DFT results

cubic In3Sc (No. 225) was studied in PBEsol, where its electronic DOS in a window of about ±0.2 eV centered on the Fermi energy equals 0.779 states/eV per atom and its mean Fermi velocity ⟨v_F⟩ equals 6.070 10⁵ m/s.

RuPt3 (Cmmm) was studied in PBEsol, where its electronic DOS in a window of about ±0.2 eV centered on the Fermi energy equals 1.524 states/eV per atom, its mean Fermi velocity ⟨v_F⟩ equals 3.142 10⁵ m/s, its unscreened plasma energy averaged over polarisation directions equals 6.547 eV and its ρ_0λ averaged over transport directions equals 4.817 10⁻¹⁶ Ω m².